First-principles data

crystal	case	method	remark	ionisation energy (from the bulk band edge, mean of both faces) [eV]
free-standing HfO₂ slab (parent phase: monoclinic P21/c, orientation: (1̄01), cation layers: 8)	peroxo groups on both surfaces from 1 additional O per 35 Å² on each	one-shot HSE06 on r2SCAN+rVV10 orbitals and geometries	this method missed its lab check; the k-mesh can miss a band edge	9.11
freestanding ZrO₂ membrane with (010) faces and 6 cation layers, derived from the polar oIII polymorph (Pca2_1)	unpassivated film, in-plane lattice biaxially strained by +1.5%, c is the polar axis	r2SCAN+rVV10	the same calculation in HSE06 missed its lab check; it may have no barrier to the lower form; only metastable; the k-mesh can miss a band edge	7.77